Computed values

Mg₂SbSe₂ [No. 194] / PBE+D3(BJ) (remark: doubtful) / density of states within about 0.2 eV of the Fermi level 0.654 states/eV per atom